Calculations on Fm-3m Pb(111) on P63/mmc Mg(0001), fit 2 with r2SCAN+rVV10 yield a work of separation of 1.12 J/m², a shortest distance across of 3.06 Å and a contact potential of -0.146 eV.

With r2SCAN+rVV10, we obtain for SnTe(100) [Fm-3m] covered by SrO(100) [Fm-3m] a work of separation of 0.579 J/m², a shortest distance across of 2.07 Å and an interface dipole of -1.46 eV.

Calculations on BaTiO$_{3}$(11-20) [R3m] covered by NaCl(100) [Fm-3m] with r2SCAN+rVV10 yield a work of separation of 0.530 J/m², a shortest distance across of 2.27 Å and an interface dipole of -0.0166 eV.

Calculations on SrTiO$_{3}$(100) [Pm-3m] covered by LaSF(001) [P4/nmm] with r2SCAN+rVV10 yield a work of separation of 0.879 J/m², a shortest distance across of 2.61 Å and an interface dipole of -0.411 eV.

With r2SCAN+rVV10, we obtain for InSe(0001) [P6$_{3}$/mmc] covered by RbLaO$_{2}$(10-11) [R-3m] a work of separation of 0.204 J/m², a shortest distance across of 3.25 Å and an interface dipole of -1.22 eV.

Calculations on Cmcm Ta3N5(001) on Pnnm InS(100) with r2SCAN+rVV10 yield a work of separation of 0.873 J/m², a shortest distance across of 2.46 Å and an interface dipole of -1.61 eV.

Calculations on MgTe(10-10) [P6$_{3}$mc] covered by W(110) [Im-3m], lattice match 3 with r2SCAN+rVV10 (remark: this method failed a lab check: work of separation) yield a work of separation of 1.50 J/m².

With r2SCAN+rVV10, we obtain for Fm-3m Ag(111) on C2/c GdNbO4(22-1), fit 4 (remark: this method failed a lab check: work of separation) a work of separation of 0.794 J/m².

With r2SCAN+rVV10, we obtain for RbI(100) [Fm-3m] covered by Na$_{3}$Sb(10-11) [P6$_{3}$/mmc] a work of separation of 0.303 J/m², a shortest distance across of 3.13 Å and an interface dipole of 0.344 eV.

Calculations on Pm-3m HfRu(110) on Pm-3m LaPd3(100) with r2SCAN+rVV10 yield a work of separation of 3.80 J/m², a shortest distance across of 2.56 Å and a contact potential of -0.257 eV.

With r2SCAN+rVV10, we obtain for P-3m1 MgI2(01-11) on P21/c Ba2TiO4(001) a work of separation of 0.821 J/m², a shortest distance across of 1.93 Å and an interface dipole of 2.49 eV.

Calculations on Cu$_{2}$GeTe$_{3}$(010) [Imm2] covered by Zr(10-11) [P6$_{3}$/mmc] with r2SCAN+rVV10 yield a work of separation of 2.42 J/m², a shortest distance across of 2.71 Å and a contact potential of -0.781 eV.

Calculations on SrSe(100) [Fm-3m] covered by Au(100) [Fm-3m] with r2SCAN+rVV10 (remark: this method failed a lab check: work of separation) yield a work of separation of 0.998 J/m².

Calculations on BaGeO$_{3}$(001) [P2$_{1}$2$_{1}$2$_{1}$] covered by BeTe(100) [F-43m] with r2SCAN+rVV10 yield a work of separation of 1.25 J/m², a shortest distance across of 1.52 Å and an interface dipole of 2.79 eV.

Calculations on NdB$_{3}$O$_{6}$(10-1) [C2/c] covered by ZnP$_{2}$(001) [P4$_{3}$2$_{1}$2] with r2SCAN+rVV10 yield a work of separation of 0.420 J/m², a shortest distance across of 2.15 Å and an interface dipole of 0.741 eV.

With r2SCAN+rVV10, we obtain for Ni(110) [Fm-3m] covered by Pt$_{3}$Te$_{4}$(0001) [R-3m] a work of separation of 2.24 J/m², a shortest distance across of 2.46 Å and a contact potential of 0.437 eV.

With r2SCAN+rVV10, we obtain for SrTiO$_{3}$(100) [Pm-3m] covered by SrMg$_{2}$Sb$_{2}$(0001) [P-3m1] a work of separation of 1.35 J/m², a shortest distance across of 2.03 Å and an interface dipole of -0.172 eV.

Calculations on the Cu(001)–Y$_{2}$SiO$_{5}$(−111) (X2 oxyorthosilicate type) interface with r2SCAN+rVV10 (remark: this method failed a lab check: a work of adhesion's change between two substrates) yield a work of separation of 1.06 J/m², a work of adhesion (at most twice the metal's surface energy) of 1.06 J/m² and a contact angle of 119 degrees.

With r2SCAN+rVV10, we obtain for SnSe(100) [Pnma] covered by YCuS$_{2}$(001) [Pnma] a work of separation of 0.370 J/m², a shortest distance across of 2.59 Å and an interface dipole of 0.150 eV.

Calculations on Fddd SrN6(113) on I-42d CuGaS2(101) with r2SCAN+rVV10 yield a work of separation of 0.634 J/m², a shortest distance across of 2.08 Å and an interface dipole of -1.53 eV.

With r2SCAN+rVV10, we obtain for SrZnO$_{2}$(001) [Pnma] covered by WSe$_{2}$(0001) [P6$_{3}$/mmc] a work of separation of 0.535 J/m², a shortest distance across of 3.00 Å and an interface dipole of -0.0109 eV.

With r2SCAN+rVV10, we obtain for Pm-3m CuAu3(110) on Fm-3m PoO2(110) (remark: this method failed a lab check: work of separation) a work of separation of 1.23 J/m².

Calculations on Ca$_{3}$BN$_{3}$(110) [P4/mmm] covered by Ca(100) [Fm-3m] with r2SCAN+rVV10 (remark: this method failed a lab check: work of separation) yield a work of separation of 0.815 J/m².

With r2SCAN+rVV10, we obtain for P63/mmc Ru(10-10) on I4/mmm Sr2ZnN2(110) (remark: this method failed a lab check: work of separation) a work of separation of 2.33 J/m².